crystal & symmetry & system & theory & remark & result \\
\hline
YCuTe$_{2}$ & P3m1 & Mg at the Cu position & r²SCAN+rVV10 with HSE06 band edges & - & E(+/0) - E$_{VBM}$ 1.10 eV; E$_{CBM}$ - E(+/0) 0.03 eV \\
HfSiO$_{4}$ & I4$_{1}$/amd & Y at the Hf position complexed with Ti at the Hf position & hybrid DFT (HSE06) & - & E(2−/3−) - E$_{VBM}$ 6.70 eV; E$_{CBM}$ - E(2−/3−) 0.54 eV \\
Ba$_{2}$MgBiSb & Cmc2$_{1}$ & Mg monovacancy & r²SCAN+rVV10 with HSE06 band edges & - & E(−/2−) - E$_{VBM}$ 0.35 eV; E$_{CBM}$ - E(−/2−) 0.84 eV \\
InAs & - & Mg at the In position & hybrid DFT (HSE06) & - & E(0/−) - E$_{VBM}$ 0.02 eV; E$_{CBM}$ - E(0/−) 0.40 eV \\
Pb2ZrTiO6 & R3m & interstitial Ru & DD-RSH-CAM & further charges may be stable & E(4+/3+) - E$_{VBM}$ 1.53 eV; E$_{CBM}$ - E(4+/3+) 2.83 eV; E(3+/2+) - E$_{VBM}$ 1.68 eV; E$_{CBM}$ - E(3+/2+) 2.68 eV; E(2+/+) - E$_{VBM}$ 2.58 eV; E$_{CBM}$ - E(2+/+) 1.78 eV \\
3R-MoSeS & - & F at the S position & r²SCAN+rVV10 with HSE06 band edges & - & E(+/0) - E$_{VBM}$ 0.76 eV; E$_{CBM}$ - E(+/0) 0.60 eV; E(0/−) - E$_{VBM}$ 1.26 eV; E$_{CBM}$ - E(0/−) 0.10 eV \\
orthorhombic ZnSb & Pbca & Ge on Sb's site & DD-RSH-CAM & - & E(0/−) - E$_{VBM}$ 0.00 eV; E$_{CBM}$ - E(0/−) 0.58 eV \\
α-Al$_{2}$O$_{3}$ & - & H in an interstitial position & PBE0 & - & E(+/−) - E$_{VBM}$ 5.87 eV \\
Nb$_{2}$NiRuSn$_{2}$ & I$\bar{4}$2d & B at the Sn position & hybrid DFT (HSE06) & - & E(+/−) - E$_{VBM}$ 0.12 eV; E$_{CBM}$ - E(+/−) 0.45 eV \\
m-ZrO$_{2}$ & - & Al at the Zr position & PBE0 & the host may rearrange around Al_Zr(+1) & E(+/0) - E$_{VBM}$ 0.92 eV \\
Bi$_{2}$MgO$_{4}$ & C2/m & O monovacancy, atomic position 4i: 0.38, 0, 0.55 & hybrid DFT (HSE06) & further charges may be stable & E(2+/0) - E$_{VBM}$ 2.55 eV; E$_{CBM}$ - E(2+/0) 0.68 eV \\
diamond (C) & - & substitutional N complexed with substitutional Al & hybrid DFT (HSE06) & - & E(+/0) - E$_{VBM}$ 0.03 eV; E$_{CBM}$ - E(+/0) 5.27 eV; E(0/−) - E$_{VBM}$ 4.70 eV; E$_{CBM}$ - E(0/−) 0.61 eV; E(−/2−) - E$_{VBM}$ 5.16 eV; E$_{CBM}$ - E(−/2−) 0.15 eV \\
Sb2O3 & Pccn & S on O's site, site 8e at 0.15 0.06 0.86 & hybrid DFT (HSE06) & - & E(2+/0) - E$_{VBM}$ 0.66 eV; E$_{CBM}$ - E(2+/0) 2.53 eV \\
ZnGa$_{4}$As$_{4}$S & R3m & S monovacancy & hybrid DFT (HSE06) & - & E(2+/0) - E$_{VBM}$ 0.19 eV; E$_{CBM}$ - E(2+/0) 1.24 eV \\
corundum-type In$_{2}$S$_{3}$ & - & O at the S position & hybrid DFT (HSE06) & further charges may be stable & E(4+/0) - E$_{VBM}$ 0.52 eV; E$_{CBM}$ - E(4+/0) 0.87 eV \\
monoclinic Ga$_{2}$O$_{3}$ & - & Ti at the Ga position complexed with Al at the Ga position & hybrid DFT (HSE06) & - & E(+/0) - E$_{VBM}$ 3.50 eV; E$_{CBM}$ - E(+/0) 0.69 eV \\
pseudocubic Si3P4 & P-43m & Nb on Si's site & r²SCAN with HSE06 band edges & - & E(+/0) - E$_{VBM}$ 0.19 eV; E$_{CBM}$ - E(+/0) 0.83 eV \\
GaP & - & Ga monovacancy complexed with Si at the Ga position & DFT (r2SCAN) & Si_Ga–v_Ga can rearrange into a lower defect & E(+/0) - E$_{VBM}$ -0.09 eV; E(0/−) - E$_{VBM}$ 0.38 eV; E(−/2−) - E$_{VBM}$ 0.65 eV \\
AlAs & - & As monovacancy complexed with Be at the Al position & hybrid DFT (HSE06) & - & E(2+/0) - E$_{VBM}$ 0.66 eV; E$_{CBM}$ - E(2+/0) 1.43 eV; E(0/−) - E$_{VBM}$ 1.73 eV; E$_{CBM}$ - E(0/−) 0.36 eV \\
TiSn$_{3}$O$_{8}$ & Immm & Sn monovacancy, 4f site at (0.25, 0.5, 0) & hybrid DFT (HSE06) & - & E(+/0) - E$_{VBM}$ 1.35 eV; E$_{CBM}$ - E(+/0) 2.44 eV; E(0/−) - E$_{VBM}$ 1.40 eV; E$_{CBM}$ - E(0/−) 2.38 eV \\
Mg$_{3}$HgTe$_{4}$ & P$\bar{4}$3m & Hg monovacancy & r²SCAN+rVV10 with HSE06 band edges & - & E(−/2−) - E$_{VBM}$ 1.11 eV; E$_{CBM}$ - E(−/2−) 0.87 eV \\
ZnAs & Pbca & Si at the As position & r²SCAN with HSE06 band edges & - & E(0/−) - E$_{VBM}$ 0.01 eV; E$_{CBM}$ - E(0/−) 0.90 eV \\
zinc-blende SiGe & - & F in an interstitial position, ordered alloy & hybrid DFT (HSE06) & F_i(+1) can rearrange into a lower defect; F_i can rearrange into a lower defect & E(+/−) - E$_{VBM}$ 0.37 eV; E$_{CBM}$ - E(+/−) 0.72 eV \\
Sr$_{2}$MgAs$_{2}$ & Cmc2$_{1}$ & Fe at the Mg position & r²SCAN+rVV10 with HSE06 band edges & - & E(+/0) - E$_{VBM}$ 0.60 eV; E$_{CBM}$ - E(+/0) 1.25 eV; E(0/−) - E$_{VBM}$ 1.44 eV; E$_{CBM}$ - E(0/−) 0.41 eV \\